| Formula | Symmetry | Case | Method | Result |
|---|---|---|---|---|
| FeAgK<sub>2</sub>I<sub>6</sub> | P2<sub>1</sub>/c | transition: Néel | r²SCAN+rVV10 fit to orders, mean field | mean-field T_N from exchange constants fitted to magnetic orderings 142 K |
| α-Fe2O3 | R-3c | transition: Néel | r²SCAN fit to orders, mean field | mean-field T_N from exchange constants fitted to magnetic orderings 1541 K |
| Mn<sub>2</sub>OCN<sub>2</sub> | C2 | transition: Néel | r²SCAN fit to orders, mean field | mean-field T_N from exchange constants fitted to magnetic orderings 502 K |
| ordered Cs<sub>0.5</sub>Na<sub>0.5</sub>NiF<sub>3</sub> | Amm2 | transition: Néel | r²SCAN+rVV10 fit to orders, mean field | mean-field T_N from exchange constants fitted to magnetic orderings 406 K |
| Fe<sub>2</sub>SrO<sub>4</sub> | Ama2 | transition: Néel | r²SCAN fit to orders, mean field | mean-field T_N from exchange constants fitted to magnetic orderings 1815 K |
| FeCsO<sub>2</sub> | Ima2 | transition: Néel | r²SCAN+rVV10 fit to orders, mean field | mean-field T_N from exchange constants fitted to magnetic orderings 1979 K |
| vanadium tetrafluoride | Fdd2 | transition: Néel | r²SCAN+U+rVV10 fit to orders | mean-field T_N from exchange constants fitted to magnetic orderings 29 K; Curie-Weiss temperature from energy mapping 5 K |